Calculated properties

crystal; case; functional; remark; quadrupole coupling C_Q of ⁷¹Ga [MHz]
amorphous InGaZnO₄ generated with a cooling rate of 3 K/ps; "Ga atom (bonded to 4 O; to 5 O without the defect; 2.38 Å from the defect) at an O vacancy (charge 0; the missing O was bonded to 1 In and 2 Ga; nearest metals Ga at 1.7 Å, In at 1.9 Å, Ga at 2.4 Å, In at 3.3 Å and Ga at 3.4 Å)"; HSE06 on r2SCAN geometries; "such values missed their lab check; a learned potential made the glass"; -23.6